Compound; Space group; Theory; Formation energy [eV per atom]
Mo₄Al; I4/m; DFT-PBEsol; -0.11
ordered Ge₀.₈Si₀.₂; C2/m; DFT-PBEsol; 0.01
AlNi₄Sb; F-43m; DFT-r2SCAN; -0.05
Mg₆AgSn; P4/mmm; rMS-RPBEl; -0.13